Simulation summary

## amorphous InGaZnO4 (cooled at 3 K/ps), O atom (bonded to 3 In and 1 Zn at 1.97 to 2.29 Å), defect-free, quenched sample 1
LAK on r²SCAN geometries results
remark: such values missed their lab check; a learned potential made the glass
nuclear quadrupole coupling constant C_Q of ¹⁷O: 1.49 MHz

## methylated a-SiO$_{2}$ (SiOCH model) with 2.8 Si-CH$_{3}$ and 1.4 OH per nm², reaction C-H* + RuO4 → C-(RuO4·H)*, 1.45 nm² supercell, gas pressure 10 Pa
transition-state theory on r²SCAN+rVV10 results
remark: this method missed its lab check on sticking probabilities; a lower, reacted state exists; one patch of a glass that a learned potential made; the slab may have a lower form
log10 of net reaction events per site per second at 150 °C, disregarding competing reactions: -8.9
log10 of net reaction events per site per second at 250 °C, disregarding competing reactions: -7.2
log10 of net reaction events per site per second at 350 °C, disregarding competing reactions: -6.0
log10 of net reaction events per site per second at 450 °C, disregarding competing reactions: -5.2